In the lab, TiAl (tetragonal P4/mmm) shows a = 2.831, c = 4.067 Å (phase in multiphase Ta-doped Ti-Al alloy, XRD Rietveld refinement). In the lab, TiAl (γ, tetragonal, P4/mmm) shows a density of 3.84 g/cm³. When gamma-titanium monoaluminide is calculated with PBEsol, the lattice constant a is 2.797 Å, the lattice constant c is 4.031 Å, the density is 3.942 g/cm³, the mean distance to the nearest neighbour is 2.797 Å, the shortest distance from Ti to its first shell of neighbours is 2.797 Å and the longest distance from Ti to its first shell of neighbours is 2.824 Å.
When Ti4VCN4 in Immm (+1.6% equibiaxial strain in (001), other strain components zero) is calculated with PBE, the density of states within about 0.2 eV of the Fermi level is 0.509 states/eV per atom.
We ran TPSS on TiRuO4 in P-421m (+1% equibiaxial strain in (100), other strain components zero) and found that its density of states within about 0.4 eV of the Fermi level is 0.517 states/eV per atom.
We ran PBEsol on Au2BiScO4 in P-3m1 ((0001) plane strained biaxially by -1.5%) and found that its volume is 15.3 Å³/atom.
When Ca2AsVO6 in I4/m (lattice fixed to that of Ca2SbVO6) is calculated with LDA (remark: doubtful: the gap is so narrow that the bands may be crossed or inverted), the computed smallest direct gap is 0.178 eV.
We ran PBEsol on LiLu4AlSe8 in F-43m ((110) plane strained biaxially by +1.2%) and found that its mean electron effective mass is 0.26 m_e.
We ran MS2 on Mg5Au in R32 and found that its density of states within about 0.2 eV of the Fermi level is 0.300 states/eV per atom.
When MgZnCl4 in P-4m2 is calculated with LDA, the elastic constant C33 is 32.78 GPa, the elastic constant C44 is 5.77 GPa and the Poisson's ratio (Hill average) is 0.403.
When CoNiSi2 in P21 is calculated with PET-OMAD-S (machine-learned potential), the volume is 10.8 Å³/atom.
When AgCuBr2 in P3m1 ((0001) plane strained biaxially by +1.5%) is calculated with PBE, the volume is 27.4 Å³/atom.
When SnGe3Se4 in Pm (-1% axial strain in the [100] direction) is calculated with rev-vdW-DF2, the volume is 24.4 Å³/atom.
When GeSi4C5 in R3m is calculated with SevenNet-l3i5+D3(BJ) (machine-learned potential), the lowest optical phonon at the zone centre (negative if imaginary) is 117.1 cm⁻¹.
We ran AM05 on YSb2BN4 in Cm (under 6 GPa) and found that its mean electron effective mass is 0.42 m_e.
We ran GW (G0W0 from PBE) on Ga4Al2P5As in Pmm2 and found that its computed band gap is 2.04 eV.
When RuNi3Si8 in Cmmm is calculated with PBEsol, the density is 5.163 g/cm³, the mean distance to the nearest neighbour is 2.344 Å, the lattice constant a is 7.739 Å, the lattice constant b is 10.87 Å, the lattice constant c is 3.836 Å and the mean distance from the Ru site to its 8 nearest neighbours is 2.392 Å.
When a 2D sheet of CuSnO2 (uniaxially strained by -1% along a shortest lattice vector) is calculated with PBE+D3(BJ)+U, the energy relative to the unstrained cell is 0.654 meV/atom and the uniaxial stress, positive in tension is -0.546 N/m.
We ran PBE+D3(BJ) on CuC2N2S2 in P-1 (+2% equibiaxial strain in (010), other strain components zero) and found that its mean distance to the nearest neighbour is 1.408 Å, its shortest distance from C to its first shell of neighbours is 1.183 Å and its longest distance from C to its first shell of neighbours is 1.183 Å.
We ran PBE on BaAl2ZrO6 in P4/mmm and found that its computed smallest direct gap is 2.128 eV.
We ran r2SCAN+rVV10 on 1T-niobium(IV) selenide ((0001) plane strained biaxially by -3%) and found that its lowest optical phonon at the zone centre (negative if imaginary) is 153.6 cm⁻¹.
When SrAl2HfO6 in Imm2 (+3% biaxial strain in the (100) plane, other dimensions held) is calculated with PBE, the mean distance to the nearest neighbour is 1.992 Å, the shortest distance from Al to its first shell of neighbours is 1.876 Å and the longest distance from Al to its first shell of neighbours is 2.197 Å.
When B2NP in P-6m2 (at 6 GPa) is calculated with PBE+D3, the computed band gap is 0.00 eV.
When Li2TaSbO6 in R3 is calculated with MACE-MPA-0 (machine-learned potential), the bulk modulus is 123 GPa.
We ran PBEsol on Hf4AuCuAl6 in C2/m ((001) plane strained biaxially by -0.5%) and found that its longest distance from Al to its first shell of neighbours is 3.070 Å and its strain normal to the (001) plane is 0.295 %.
We ran PBEsol on Zn2SnGeO6 in R3 and found that its mean electron effective mass is 0.20 m_e.
We ran PBE+D3 on CdSiN2 in R3m (under 4 GPa) and found that its volume is 12.0 Å³/atom.
We ran PBEsol+D3(BJ) on Li6NCl3 in I4/m and found that its computed band gap is 2.73 eV.
When BaPbP in P-6m2 is calculated with MACE-MPA-0 (machine-learned potential), the formation energy is -0.51 eV/atom.
We ran PBE+D3(BJ) on Ga4TeSe3 in P3m1 ((0001) plane strained biaxially by -3%) and found that its volume is 24.7 Å³/atom.
We ran GFN1-xTB (tight binding) on GeTi3O8 in R3m ((0001) plane strained biaxially by +3.6%) and found that its computed band gap is 3.17 eV.
We ran LAK on NaMnVF6 in P42nm (+0.5% biaxial strain in the (001) plane) and found that its net magnetic moment is 0.78 μB/atom.
When YScO3 in P63/mmc is calculated with MACE-MPA-0 (machine-learned potential), the volume is 13.9 Å³/atom.
We ran r2SCAN+rVV10 on SnGeBi2Te5 in R3m and found that its computed band gap is 0.15 eV.